Computed values

Formula	Space group	Case	Theory	Remark	Result
gas-phase reaction GeH3(CF3) → GeH2 + CHF3	-	-	transition-state theory on ωB97M-V//PBE0-D3(BJ)	not checked against measurements	log10 k∞ (s⁻¹) at 200 °C -15.0; log10 k∞ (s⁻¹) at 300 °C -10.0; log10 k∞ (s⁻¹) at 400 °C -6.4
an O vacancy with added H near the interface of amorphous HfO2 on amorphous In2O3	-	0.6 Å into the amorphous In2O3 from interface 1	r²SCAN	one site in one model; a lower structure may be missing; the passivant doesn't stay bonded at the defect; not checked against measurements	binding energy E_b referenced to an isolated H atom, positive for a bound state, with the defect charge unchanged at +2 3.01 eV
aqueous-phase deprotonation step [Ge(OH)2(H2O)] → [Ge(OH)3]⁻ + H⁺	-	-	DLPNO-CCSD(T)/CBS//B3LYP-D4 plus ωB97M-V/SMD solvation with no outer waters and a literature proton hydration energy	the same calculation in ωB97M-V/SMD missed its lab check; the method's mean absolute error on like measurements is 4.4 log units	−log₁₀ K_a (T = 25 °C) 7.8
ligand-exchange pathway from MoF6 + AlCl3 to MoClF5 + AlCl2F in the gas phase	-	-	ωB97M-V//ωB97X-D3(BJ) (ωB97X-V for some structures)	-	κ_Eck at 100 °C for the highest-lying TS 1; κ_Eck at 200 °C for the highest-lying TS 1; κ_Eck at 300 °C for the highest-lying TS 1; κ_Eck at 400 °C for the highest-lying TS 1
two-atom system of uncharged Cl and Cr in free space	-	lowest state found, head-on (180° c.m. scattering), c.m. energies	scalar-relativistic LDA	not checked against measurements	closest-approach distance at 1 eV 1.574 angstrom; closest-approach distance at 3 eV 1.515 angstrom; closest-approach distance at 10 eV 1.374 angstrom; closest-approach distance at 30 eV 1.169 angstrom; closest-approach distance at 100 eV 0.905 angstrom; closest-approach distance at 300 eV 0.696 angstrom
two-atom system of uncharged O and K in free space	-	lowest electronic state found, relative to the separated-atom limit	scalar-relativistic MP2	not checked against measurements	energy relative to the separated atoms at R = 0.35 Å 998.1 eV; energy relative to the separated atoms at R = 0.4 Å 726.8 eV; energy relative to the separated atoms at R = 0.45 Å 547.3 eV; energy relative to the separated atoms at R = 0.5 Å 418.0 eV; energy relative to the separated atoms at R = 0.6 Å 237.6 eV; energy relative to the separated atoms at R = 0.7 Å 132.6 eV
ferroelectric orthorhombic hafnium dioxide	-	titanium incorporated on the hafnium sublattice (TiHf), spin-polarized, total moment 1 μB at charge state -1 and 2 μB at charge state -2	HSE06 + one-dimensional multiphonon theory	such values missed their lab check badly, and real capture can be far faster	electron capture cross section by direct multiphonon emission at 300 K for the defect in charge state -1 4.5e-17 cm²; electron capture cross section by direct multiphonon emission at 150 K for the defect in charge state -1 1.3e-17 cm²; electron capture cross section by direct multiphonon emission at 450 K for the defect in charge state -1 7.1e-17 cm²; direct multiphonon electron capture coefficient at 300 K for the defect in charge state -1 3.8e-10 cm³/s; activation energy of the electron capture cross-section near 300 K, charge state -1 0.04 eV
reaction Ti(CH3CH(CH2)CH3)CpCl2* → Ti(CH3C(CH2)CH3)CpCl2* + H* on Al-terminated Al3Ti(110)	-	-	RPBE//rev-vdW-DF2	this method puts whole depositions too far uphill	energy change of the surface reaction, each species adsorbed on its own 0.71 eV
amorphous 1:3:6 indium-gallium-zinc oxide	-	O vacancy holding one H (charge 0; as H on metal; the missing O was bonded to 1 Ga and 3 Zn; nearest metals Ga at 1.8 Å, Zn at 1.9 Å, Zn at 2.4 Å, Zn at 2.7 Å and Ga at 2.9 Å)	HSE06	not checked against measurements; a learned potential made the glass; it may ionize in a larger cell	E_q − ½(E_(q−1) + E_(q+1)) (> 0: charge state q never stable) 1.19 eV
boron arsenide (BAs)	F-43m	intrinsic SF on (111), normal strain of −3% across the plane (negative = compressive), σ_⊥ held at the resulting value and its work included	r²SCAN	-	expansion normal to the fault plane 0.06 angstrom; electron potential energy discontinuity at the fault, positive if higher on the cation-face side -0.083 eV
clean Co(0001)	-	reaction C4H9S* → C4H8 + SH* at a full inhibitor layer of butanethiol (bound by BuSH → C4H9S* + ½ H2; 6.1 per nm²), simulation cell cross-section 1.47 nm²	transition-state theory on rev-vdW-DF2//r²SCAN+rVV10	r2SCAN+rVV10 missed its lab check on layers' densities and losses; a higher saddle may lie on the way; with estimated vibrations	log10(net TOF / s⁻¹) at 150 °C, without competing reactions -10.9; log10(net TOF / s⁻¹) at 250 °C, without competing reactions -6.3; log10(net TOF / s⁻¹) at 350 °C, without competing reactions -3.1; log10(net TOF / s⁻¹) at 450 °C, without competing reactions -0.9
the reaction 3/2 [NiCl2]2(g) + SiCl4(g) + 5 H2(g) → Ni3Si(s) + 10 HCl(g)	-	-	rev-vdW-DF2	this method missed its lab check, putting depositions too far uphill	E_elec(products) − E_elec(reactants) -1.52 eV; reaction Gibbs energy at 200 °C with all gaseous species at partial pressures of 1 bar -2.86 eV; reaction Gibbs energy at 300 °C with all gaseous species at partial pressures of 1 bar -3.15 eV; reaction Gibbs energy at 400 °C with all gaseous species at partial pressures of 1 bar -3.43 eV